Ti4SiC2S in P-6m2, neutral vacancy on the S sublattice, 32-atom cell by PBEsol -> density of states within about 0.4 eV of the Fermi level 0.412 states/eV per atom
Nb3W2Mo in P4/mmm by N12 -> density of states within about 0.4 eV of the Fermi level 0.734 states/eV per atom